Simulation summary

compound  system  functional  remark  electron energy at the ionization cross section maximum [eV]
gaseous InH2Br  name: bromodihydridoindium  binary-encounter-Bethe (BEB) theory on G0W0 levels//ωB97X-D3(BJ)  not checked against measurements  64
gaseous AlMe(OH)2  name: dihydroxo(methyl)aluminium  binary-encounter-Bethe (BEB) theory on G0W0 levels//ωB97X-D3(BJ)  not checked against measurements  79